We ran HSE on the point defect H_{i}^{0} in RuLaMg (space group P31m) (27-atom host supercell, chemical potentials taken from the elemental phases) (remark: doubtful: it includes the strain energy of another functional's geometry) and found that its formation energy is -0.80 eV. We ran r²SCAN on the point defect Hg_{i}^{0} in HgCdMgTe3 (space group P-4m2) (24-atom host supercell, chemical potentials taken from the elemental phases) and found that its formation energy is 1.57 eV. When the point defect V_{Rh}^{0} in RhTi2C (space group R-3m) (28-atom host supercell, chemical potentials taken from the elemental phases) is calculated with r²SCAN-L (remark: doubtful: it includes the strain energy of another functional's geometry), the formation energy is 2.34 eV. We ran SevenNet-l3i5 (machine-learned potential) on a neutral F vacancy in Rb2OsF2Cl4 (space group C2/m) (36-atom cell, from the pure elements) and found that its formation energy is 3.83 eV. We ran r²SCAN+rVV10 on the point defect V_{In}^{0} (site 8 of 8) in In8P3As4Sb (space group R3m) (48-atom host supercell, chemical potentials taken from the elemental phases) (remark: doubtful: it includes the strain energy of another functional's geometry) and found that its formation energy is 4.47 eV. When the point defect V_{N}^{0} in IrZr3N (space group Cmcm) (30-atom host supercell, chemical potentials taken from the elemental phases) is calculated with GGA-PBEsol, the formation energy is 4.19 eV. We ran MACE-MPA-0 (machine-learned potential) on the point defect V_{Co}^{0} (site 2 of 2) in PtCo2 (space group Pnma) (24-atom simulation cell, Co-rich chemical potentials) and found that its formation energy is 1.44 eV. When a neutral Li interstitial in Na2LiRhH6 (space group P-3m1) (60-atom cell, from the pure elements) is calculated with SevenNet-l3i5+D3(BJ) (machine-learned potential), the formation energy is -0.53 eV. We ran GGA-PBEsol on the point defect La_{i}^{0} in La8Ge5Sb (space group I-4) (28-atom host supercell, chemical potentials taken from the elemental phases) and found that its formation energy is 1.55 eV. We ran HSE on the point defect V_{Zr}^{0} in Pd3ZrSc2 (space group P4/mmm) (24-atom host supercell, chemical potentials taken from the elemental phases) (remark: doubtful: it includes the strain energy of another functional's geometry) and found that its formation energy is 1.74 eV. When the point defect Zr_{i}^{0} in Pd4Zr3Sb4 (space group P1) (33-atom host supercell, chemical potentials taken from the elemental phases) is calculated with BEEF-vdW (remark: doubtful: it includes the strain energy of another functional's geometry), the formation energy is -1.15 eV. We ran PET-MAD-S 1.6 (machine-learned potential) on the point defect V_{Ba}^{0} in Ba4Sb3 (space group I-43d) (28-atom simulation cell, Ba-rich chemical potentials) and found that its formation energy is 4.51 eV. When the point defect N_{i}^{0} in Ti3Nb2C5 (space group R-3m) (40-atom host supercell, chemical potentials taken from the elemental phases) is calculated with GGA-PBEsol, the formation energy is 3.25 eV. When a neutral In vacancy (site 1 of 3) in InAlPSb (space group Pmm2) (24-atom cell, from the pure elements) is calculated with MACE-MPA-0 (machine-learned potential), the formation energy is 0.74 eV. When the point defect Sc_{Y}^{0} in Al3Sc2YN6 (space group P-3m1) (48-atom host supercell, chemical potentials taken from the elemental phases) is calculated with SCAN+rVV10 (remark: doubtful: it includes the strain energy of another functional's geometry), the formation energy is -1.13 eV. We ran r²SCAN+D3(BJ) on the point defect V_{Sc}^{0} in Ga5RuSc (space group P4/mmm) (28-atom host supercell, chemical potentials taken from the elemental phases) and found that its formation energy is 3.00 eV.